First-principles data

We ran r²SCAN on a neutral Ti-site vacancy in TiAl$_{3}$ (space group C2/m) (supercell size: 24 atoms) and found that its mean outward shift of the defect site's first shell of neighbours is 0.000 Å and its largest shift of a host atom is 0.063 Å.
When a neutral Sb-site vacancy (next to 1 Al and 3 In) in ordered In$_{0.5}$Al$_{0.5}$Sb (space group R3m) (supercell size: 28 atoms) is calculated with PBE, the mean outward shift of the defect site's first shell of neighbours is -0.328 Å and the largest shift of a host atom is 0.645 Å.
We ran PBE on a neutral Sb antisite on the Te site (next to 3 Ge and 3 Te) in hexagonal GeSb$_{2}$Te$_{4}$ (space group R-3m) (supercell size: 28 atoms) and found that its mean outward shift of the defect site's first shell of neighbours is -0.074 Å and its largest shift of a host atom is 0.176 Å.
When a neutral Sb-site vacancy in NaSb$_{2}$ (space group Fd-3m) (supercell size: 48 atoms) is calculated with r²SCAN (remark: doubtful: the cell's symmetry or starting geometry may have kept it from a lower structure), the mean outward shift of the defect site's first shell of neighbours is -0.038 Å and the largest shift of a host atom is 0.072 Å.
When a neutral Te-site vacancy in B1 PbTe (supercell size: 32 atoms) is calculated with PBEsol, the mean outward shift of the defect site's first shell of neighbours is -0.117 Å and the largest shift of a host atom is 0.452 Å.
When a neutral Nb antisite on the Al site in AlNbO$_{4}$ (space group I-4m2) (supercell size: 30 atoms) is calculated with r²SCAN, the mean outward shift of the defect site's first shell of neighbours is 0.048 Å and the largest shift of a host atom is 0.113 Å.
When a neutral Sb-site vacancy (site 3 of 5) in ordered In$_{0.4}$Al$_{0.6}$Sb (space group Cm) (supercell size: 30 atoms) is calculated with PBE, the mean outward shift of the defect site's first shell of neighbours is -0.302 Å and the largest shift of a host atom is 1.576 Å.
We ran PBE on a neutral O-site vacancy (site 2 of 4) in HfSn$_{3}$O$_{8}$ (space group P2/m) (supercell size: 24 atoms) and found that its mean outward shift of the defect site's first shell of neighbours is -0.030 Å and its largest shift of a host atom is 0.192 Å.
When a neutral Ni-site vacancy in NiCu$_{2}$Al (space group F-43m) (supercell size: 32 atoms) is calculated with PBEsol, the mean outward shift of the defect site's first shell of neighbours is -0.082 Å and the largest shift of a host atom is 0.089 Å.
We ran PBE on a neutral N vacancy (next to 6 Hf) in Hf3InN4 (space group Pm-3m) (32-atom cell) and found that its mean outward shift of the defect site's first shell of neighbours is 0.010 Å and its largest shift of a host atom is 0.025 Å.
We ran PBE on a neutral Si-site vacancy (site 2 of 5) in Ge$_{5}$Si$_{9}$ (space group C2) (supercell size: 28 atoms) and found that its mean outward shift of the defect site's first shell of neighbours is -0.241 Å and its largest shift of a host atom is 0.284 Å.
When a neutral Ge vacancy (site 2 of 2) in GeSi2N4 (space group Pm) (42-atom cell) is calculated with PBEsol, the mean outward shift of the defect site's first shell of neighbours is 0.007 Å and the largest shift of a host atom is 0.202 Å.